Calculated properties

Formula, Symmetry, Functional, Remark, "Energy of mixing ΔE_mix (reference states: PtS2 and PtSe2, both in space group R-3m) [meV/atom]"
ordered PtSe0.25S1.75, Pm, TM, doubtful: it includes the strain energy of another functional's geometry, 2.900